We ran r2SCAN on RaPb₂BrF₅ (space group P4/nmm, No. 129) and found that its E_form is -2.87 eV/atom.

We ran r2SCAN on Y₃Ru₂Cu (space group P4/mmm, No. 123) and found that its E_form is -0.32 eV/atom.

We ran r2SCAN on Ca₂La₂Ru (space group P4/mmm, No. 123) and found that its E_form is -0.14 eV/atom.

We ran r2SCAN on MnPd4Zn5 (space group P4/mmm) and found that its E_form is -0.48 eV/atom.

When Ca4Te3Se (space group Cmmm) is calculated with r2SCAN+rVV10, the E_form is -2.01 eV/atom.

When AgScGeS₃ (space group Cmcm, No. 63) is calculated with r2SCAN, the E_form is -0.97 eV/atom.

We ran r2SCAN on Na₃In₃RuO₈ (space group R3̄m, No. 166) and found that its E_form is -1.71 eV/atom.

We ran r2SCAN+U on MgCo₄(P₂O₇)₄ (space group P1, No. 1) and found that its E_form is -2.03 eV/atom.

We ran r2SCAN on Ca13Mg2 (space group P-1) and found that its E_form is 0.01 eV/atom.

We ran r2SCAN on L21 Pd₂HfAl and found that its E_form is -0.83 eV/atom.

We ran r2SCAN+rVV10 on C19H16BrOP (space group P21) and found that its E_form is -0.02 eV/atom.

When CrOBr₂ (space group Immm, No. 71) is calculated with r2SCAN+U+rVV10, the E_form is -1.11 eV/atom.

We ran r2SCAN+U on Co₃SnO₈ (space group P6₃mc, No. 186) and found that its E_form is -1.07 eV/atom.

We ran r2SCAN+U on Mn₂TiV₃(PO₄)₆ (space group P1, No. 1) and found that its E_form is -2.58 eV/atom.

We ran r2SCAN on CaPt₂InSn (space group P4/nmm, No. 129) and found that its E_form is -0.79 eV/atom.

When Cs₂Ag₂ZrS₄ (space group P4₂/mcm, No. 132) is calculated with r2SCAN+rVV10, the E_form is -1.24 eV/atom.

We ran r2SCAN+rVV10 on Rb₂KSn₂Cl₇ (space group C2/m, No. 12) and found that its E_form is -1.71 eV/atom.

We ran r2SCAN+rVV10 on C₈H₂₄Cu₅N₃₄ (space group P1̄, No. 2) and found that its E_form is 0.18 eV/atom.

We ran r2SCAN+rVV10 on KCrP₂Se₇ (space group C2, No. 5) and found that its E_form is -0.51 eV/atom.

When MgPd4In3 (space group I4/mmm) is calculated with r2SCAN, the E_form is -0.64 eV/atom.

We ran r2SCAN+rVV10 on Tl₃UTe₄ (space group P2/c, No. 13) and found that its E_form is -0.56 eV/atom.

When NaGe₆As₆ (space group C2/m, No. 12) is calculated with r2SCAN, the E_form is -0.10 eV/atom.

We ran r2SCAN+U on Ca3Fe2Hf2SiO12 (space group I41/acd) and found that its E_form is -3.15 eV/atom.

When Pd8Pt2Ga (space group C2/m) is calculated with r2SCAN, the E_form is -0.20 eV/atom.

When Na₃TiV₂O₆ (space group C2/m, No. 12) is calculated with r2SCAN+U, the E_form is -2.50 eV/atom.

We ran r2SCAN on Fe₅Co₃ (space group C2, No. 5) and found that its E_form is -0.15 eV/atom.

We ran r2SCAN+rVV10 on YSb₃ (space group Pmm2, No. 25) and found that its E_form is -0.60 eV/atom.

When K₂NaMnO₄ (space group Fddd, No. 70) is calculated with r2SCAN+U, the E_form is -1.82 eV/atom.

When InSbTe₂ (space group P4/mmm, No. 123) is calculated with r2SCAN+rVV10, the E_form is -0.20 eV/atom.

We ran r2SCAN+rVV10 on RbEuGeS₄ (space group P2₁, No. 4) and found that its E_form is -1.33 eV/atom.

We ran r2SCAN+rVV10 on Y₅GeTe₅ (space group C2/m, No. 12) and found that its E_form is -1.60 eV/atom.

We ran r2SCAN on AuZn₂ (space group Cmcm, No. 63) and found that its E_form is -0.19 eV/atom.